Calculated properties

| compound | space group | system | functional | remark | result | experimental value |
|---|---|---|---|---|---|---|
| PbSi3C3Sn | P3m1 | +3% uniaxial strain along [11-20] | rev-vdW-DF2 | - | mean nearest-neighbour (NN) spacing 2.067 angstrom; shortest C–X distance (X in the first shell) 1.907 angstrom; longest C bond length in the first coordination shell 2.196 angstrom | - |
| trigonal F6K2Sn | No. 147 | - | optB88-vdW | doubtful | orientationally averaged effective hole mass (harmonic average) 4.787 m₀ | - |
| tetragonal AlCoCuNi | No. 119 | - | r2SCAN | - | calculated E_gap 0.00 eV | - |
| monoclinic GeI3Na | No. 11 | - | PET-OMat-S (machine-learned potential) | - | frequency of the lowest Γ-point optical mode (negative values denote imaginary frequencies) 17.91 1/cm | - |
| Se4SnZr | - | nanosheet, +2% in-plane uniaxial strain perpendicular to the shortest lattice vector | optB88-vdW | - | electronic DOS in a window of about ±0.2 eV centered on the Fermi energy 0.224 states/eV per atom; E_strain 2.045 meV per atom; σ_2D (uniaxial, tensile positive) 0.891 N/m | - |
| rhombohedral In3SbTe6 | No. 160 | - | r²SCAN+D4 | - | electronic DOS in a window of about ±0.2 eV centered on the Fermi energy 0.233 states/eV per atom | - |
| cubic Ta | No. 229 | - | PBE | - | compression modulus 195 GPa | bulk modulus 194 GPa (isothermal, pressure derivative fixed from ultrasonics, diamond anvil cell XRD) |
| W3MoS4Se4 | Pm | - | GFN1-xTB (tight binding) | - | conduction-band effective mass 0.89 m₀ | - |
| MoO6W | - | nanosheet | HSEsol | - | calculated minimum direct band gap 3.535 eV | - |
| trigonal C7Si4Sn5 | No. 156 | - | LDA+SOC | doubtful: it includes the strain energy of another functional's geometry | E_f 0.87 eV per atom | - |
| B3 AlP | - | biaxially strained by -1% in the (110) plane | PBEsol | - | calculated minimum direct band gap 3.183 eV | unstrained AlP (zincblende, F-43m): smallest direct gap 3.62 eV (298 K) |
| cubic Fe | No. 225 | - | LDA | - | compression modulus 345 GPa | Fe (Im-3m): bulk modulus 170 GPa (293 K) |